Simulation summary

lithium peroxide (Li<sub>2</sub>O<sub>2</sub>) (#59) by r2SCAN → magnetization M 0.00 μB per atom